DFT results

* ordered Hf₀.₇₅Ti₀.₂₅O₂ (I4̄2m): GW (G₀W₀@PBE) calculated direct gap Eg,dir 5.491 eV
* rock-salt MgSe (Fm3̄m): GW (G₀W₀@PBE) calculated direct gap Eg,dir 3.720 eV; vs experiment: MgSe (zincblende, F-43m): band gap 4.0 eV